Pd$_5$Cu$_4$ (I4/mmm) by EAM (force field) (remark: without LO-TO splitting) → top zone-centre optical mode 202 cm^-1
Ca3Al3Si2TaO14 (P321) by MACE-MPA-0 (machine-learned potential) (remark: without LO-TO splitting) → top zone-centre optical mode 950 cm^-1
Mo$_8$Co (I4/mmm) by PET-OMat-S (machine-learned potential) (remark: without LO-TO splitting) → top zone-centre optical mode 236 cm^-1
K$_4$TiVF$_{10}$ (C2/m) by MACE-MPA-0 (machine-learned potential) (remark: without LO-TO splitting) → top zone-centre optical mode 469 cm^-1
Ru$_3$CuPtNi$_7$ (Pmmm) by PET-OMat-S (machine-learned potential) (remark: without LO-TO splitting) → top zone-centre optical mode 244 cm^-1
PbSn$_2$Se$_2$Te (P3m1) by PET-OMAD-S (machine-learned potential) (remark: without LO-TO splitting) → top zone-centre optical mode 138 cm^-1
ZrRhPdPt (Pmmm) by PET-OMat-S (machine-learned potential) (remark: without LO-TO splitting) → top zone-centre optical mode 195 cm^-1
MoFeCoGe (F-43m) by DFT (PBEsol) (remark: without LO-TO splitting) → top zone-centre optical mode 226 cm^-1
RuCu$_2$Al$_4$ (Cmmm) by DFT (PBEsol) (remark: without LO-TO splitting) → top zone-centre optical mode 384 cm^-1
MnAl$_6$Pb$_2$ (P$\bar{6}$2m) by HISS (remark: doubtful; without LO-TO splitting) → top zone-centre optical mode 317 cm^-1
ZnWN$_2$ (P6$_3$/mmc) by MACE-MPA-0 (machine-learned potential) (remark: doubtful: it relaxed to a cell whose proportions differ from the given one's by over 8%; without LO-TO splitting) → top zone-centre optical mode 566 cm^-1
LaPdAs (P$\bar{6}$m2) by SOGGA (remark: without LO-TO splitting) → top zone-centre optical mode 221 cm^-1
HgZn3Se4 (I-42m) by PET-MAD-S 1.6 (machine-learned potential) (remark: without LO-TO splitting) → top zone-centre optical mode 223 cm^-1
KCuH3 (P63/mmc) by HSE06 hybrid DFT (remark: without LO-TO splitting) → top zone-centre optical mode 1364 cm^-1
Ta$_4$Ni (I4/m) by DFT (PBEsol) (remark: without LO-TO splitting) → top zone-centre optical mode 186 cm^-1
Hg$_4$Cd$_2$SeTe$_5$ (Cm) by Stillinger-Weber (force field) (remark: without LO-TO splitting) → top zone-centre optical mode 225 cm^-1
C5H5ClIAs (P2_1/m), at 1 GPa by r2SCAN+D3(BJ) (remark: without LO-TO splitting) → top zone-centre optical mode 3195 cm^-1
LiAgPbSe2 (P2/c) by PET-OMat-S (machine-learned potential) (remark: without LO-TO splitting) → top zone-centre optical mode 255 cm^-1
Pb$_2$Lu$_2$O$_5$ (P4/mmm) by DFT (PBEsol) (remark: without LO-TO splitting) → top zone-centre optical mode 732 cm^-1
TiHf$_5$NiPt (Pmm2) by SevenNet-0 (machine-learned potential) (remark: without LO-TO splitting) → top zone-centre optical mode 222 cm^-1
ZnHf$_4$In$_5$ (P4/mmm) by DFT (PBEsol) (remark: without LO-TO splitting) → top zone-centre optical mode 167 cm^-1
Zr2Co2GeSb (I-42d) by MACE-MPA-0 (machine-learned potential) (remark: without LO-TO splitting) → top zone-centre optical mode 237 cm^-1
NbZrSe2Te2 (C2/m) by r2SCAN+D3(BJ) (remark: without LO-TO splitting) → top zone-centre optical mode 259 cm^-1
Mg$_2$CdAs$_2$O$_8$ (P$\bar{1}$) by PET-OMat-S (machine-learned potential) (remark: without LO-TO splitting) → top zone-centre optical mode 823 cm^-1